Simulation summary

HSE06 + Boltzmann transport with a constant relaxation time predicts that hexagonal KAu4In6 (P-6m2) (r2SCAN structure) (remark: the same calculation in r2SCAN missed its lab check on Hall coefficients for a constant mean free path) has a weak-field ordinary Hall coefficient at 295 K with the magnetic field along the a axis of 1.58 ×10⁻¹⁰ m³/C, a R_H (ordinary, B → 0, B ∥ c, T = 295 K, negative if electron-like) of 7.66 ×10⁻¹⁰ m³/C and a direction-averaged ordinary low-field Hall coefficient R_H at 295 K (negative for electrons) of 3.61 ×10⁻¹⁰ m³/C.
r2SCAN with spin–orbit coupling + Boltzmann transport with a constant mean free path gives RhGa3 (P42/mnm) (r2SCAN structure) (remark: the same calculation in r2SCAN missed its lab check; a component's sign depends on the scattering that is assumed) a weak-field ordinary Hall coefficient at 295 K with the magnetic field along the a axis of 7.96 ×10⁻¹⁰ m³/C, a R_H (ordinary, B → 0, B ∥ c, T = 295 K, negative if electron-like) of -27.3 ×10⁻¹⁰ m³/C and a direction-averaged ordinary low-field Hall coefficient R_H at 295 K (negative for electrons) of -3.78 ×10⁻¹⁰ m³/C.
HSE06 + Boltzmann transport with a constant mean free path gives Ca2Pd3Sb4 (I4/mmm) (r2SCAN structure) (remark: the same calculation in r2SCAN missed its lab check; a component's sign depends on the scattering that is assumed; may not be converged; so anisotropic that a polycrystal's value can lie far from the mean) a weak-field ordinary Hall coefficient at 295 K with the magnetic field along the a axis of 0.979 ×10⁻¹⁰ m³/C, a R_H (ordinary, B → 0, B ∥ c, T = 295 K, negative if electron-like) of 0.557 ×10⁻¹⁰ m³/C and a direction-averaged ordinary low-field Hall coefficient R_H at 295 K (negative for electrons) of 0.839 ×10⁻¹⁰ m³/C.
PBEsol + Boltzmann transport with a constant mean free path gives cubic ZrSb (P213) (r2SCAN structure) (remark: the same calculation in r2SCAN missed its lab check; the mean Hall coefficient's sign depends on the scattering that is assumed) an ordinary R_H (295 K, B → 0) of 0.760 ×10⁻¹⁰ m³/C.
PBEsol + Boltzmann transport with a constant mean free path gives Chevrel-phase NaMo6Se8 (r2SCAN structure) (remark: the same calculation in r2SCAN missed its lab check) a weak-field ordinary Hall coefficient at 295 K with the magnetic field along the a axis of 8.56 ×10⁻¹⁰ m³/C, a R_H (ordinary, B → 0, B ∥ c, T = 295 K, negative if electron-like) of 0.753 ×10⁻¹⁰ m³/C and a direction-averaged ordinary low-field Hall coefficient R_H at 295 K (negative for electrons) of 5.96 ×10⁻¹⁰ m³/C.
PBEsol + Boltzmann transport with a constant mean free path gives orthorhombic NbRuB (Pmma) (r2SCAN structure, axes b < c < a) (remark: the same calculation in r2SCAN missed its lab check; a component's sign depends on the scattering that is assumed; so anisotropic that a polycrystal's value can lie far from the mean) a weak-field ordinary Hall coefficient at 295 K with the magnetic field along the a axis of -0.226 ×10⁻¹⁰ m³/C, a low-field ordinary Hall constant at 295 K for a field applied along the b direction (positive if hole-like) of -10.1 ×10⁻¹⁰ m³/C, a R_H (ordinary, B → 0, B ∥ c, T = 295 K, negative if electron-like) of -2.92 ×10⁻¹⁰ m³/C and a direction-averaged ordinary low-field Hall coefficient R_H at 295 K (negative for electrons) of -4.40 ×10⁻¹⁰ m³/C.
r2SCAN + Boltzmann transport with a constant mean free path gives cubic HgTl (Pm-3m) (r2SCAN structure) (remark: this method missed its lab check) an ordinary R_H (295 K, B → 0) of -2.85 ×10⁻¹⁰ m³/C.
LAK + Boltzmann transport with a constant relaxation time predicts that Sm-type Li (r2SCAN structure) (remark: the same calculation in r2SCAN missed its lab check on Hall coefficients for a constant mean free path) has a weak-field ordinary Hall coefficient at 295 K with the magnetic field along the a axis of -1.33 ×10⁻¹⁰ m³/C, a R_H (ordinary, B → 0, B ∥ c, T = 295 K, negative if electron-like) of -1.16 ×10⁻¹⁰ m³/C and a direction-averaged ordinary low-field Hall coefficient R_H at 295 K (negative for electrons) of -1.27 ×10⁻¹⁰ m³/C.